We ran TASK on TiBC (P63/mmc) (lattice fixed to that of ScBC) and found that its N(E) within ~0.2 eV of E_F is 0.522 states/eV per atom.

We ran SCAN on HfVS2Te2 (P-6m2) and found that its N(E) within ~0.2 eV of E_F is 0.375 states/eV per atom, its degree of spin polarisation around E_F is -7.16 % and its max. atomic spin moment m_s is 1.365 Bohr magnetons.

We ran LDA (VWN) on TaHfSi2P2 (P4mm) and found that its N(E) within ~0.2 eV of E_F is 0.207 states/eV per atom.

When RhGa2 (I4/mcm) is calculated with DFT-HSE06 (remark: doubtful), the N(E) within ~0.2 eV of E_F is 0.376 states/eV per atom, the shear modulus (VRH average) is 59.92 GPa, the modulus of elasticity (Hill average) is 156.7 GPa and the polycrystalline Poisson's ratio ν (Hill average) is 0.308.

When BaFe2C2 (I4/mmm) (+3% biaxial strain in the (001) plane, other dimensions held) is calculated with DFT-PBEsol, the N(E) within ~0.2 eV of E_F is 0.529 states/eV per atom, the E_strain is 29.36 meV atom⁻¹ and the average in-plane stress (tensile positive) is 11.02 GPa.

When Ta5Fe (P4/mmm) is calculated with MS2, the N(E) within ~0.2 eV of E_F is 0.885 states/eV per atom, the degree of spin polarisation around E_F is 5.49 % and the max. atomic spin moment m_s is 1.252 Bohr magnetons.

When Ti3Mg2 (R-3m) (under biaxial strain of -2.4% in the (0001) plane) is calculated with r2SCAN-L, the N(E) within ~0.2 eV of E_F is 1.059 states/eV per atom, the degree of spin polarisation around E_F is 1.08 % and the max. atomic spin moment m_s is 0.806 Bohr magnetons.

When Sr2CuZn (Amm2) (lattice fixed to that of Sr2IrZn) is calculated with vdW-DF2, the N(E) within ~0.2 eV of E_F is 0.642 states/eV per atom and the average Fermi velocity is 4.149 10⁵ m/s.

When Mo2RhIr (Pmmm) is calculated with HISS (remark: doubtful), the N(E) within ~0.2 eV of E_F is 0.381 states/eV per atom.

We ran r2SCAN+D3(BJ) on Zr4RhIn (P4/mmm) and found that its N(E) within ~0.2 eV of E_F is 0.653 states/eV per atom.

When In2Se (indium(I) selenide) (Cmcm) is calculated with DFT-r2SCAN, the N(E) within ~0.2 eV of E_F is 0.215 states/eV per atom.

When Cr2AlB (P63/mmc) is calculated with r2SCAN+rVV10, the N(E) within ~0.2 eV of E_F is 0.792 states/eV per atom.